First-principles data

cubic TaC (Fm3̄m), Arᵢ, most stable site, Ar takes a site of C and pushes that atom out, Ar next to 6 C and 6 Ta, host C displaced off the lattice sites
functional: r²SCAN
remark: rough, from a coarse k-mesh
relaxation volume: 24.5 Å³

bilayer of GaSe-type In2SeTe (Se-In-In-Te from the bottom) in AbbA CbbC stacking, sites lettered from the bottom, anions in capitals
functional: rev-vdW-DF2
remark: not checked against measurements
valence band maximum relative to the vacuum above: -5.249 eV
conduction band minimum relative to the vacuum above: -4.567 eV